[HSE12] AgF (P63/mmc), (10-10) surface, 13.2 Å film (remark: doubtful: it includes the strain energy of another functional's geometry): surface energy per unit area = 0.31 J/m2
[r2SCAN meta-GGA] KScTe4 (P4/nbm): calculated band gap Eg = 0.15 eV